DFT results

Pr₁₂Re₅C₁₅ [P6̄2m] | r²SCAN | absorptive part ε_2 of the interband dielectric function averaged from 800 to 2500 nm: 12